We ran r2SCAN on ε-Ti2N in P42/mnm (at 600 K) (remark: metallic, and in good metals electrons carry most of the heat; by r2SCAN, their part is 32 W/(m K) at 300 K; the lattice part leaves out scattering by electrons, so may be too high) and found that its κph is 26 W/m-K, its κ_lat without phonon-isotope scattering is 28 W/m-K, its polycrystalline lattice thermal conductivity (100 nm grain size) is 18 W/m-K, its lattice thermal diffusivity (D_lat) is 8.1 mm²/s, its isochoric volumetric heat capacity is 3.14 MJ/(m³ K) and its Cv-weighted anharmonic phonon linewidth as % of frequency is 0.85.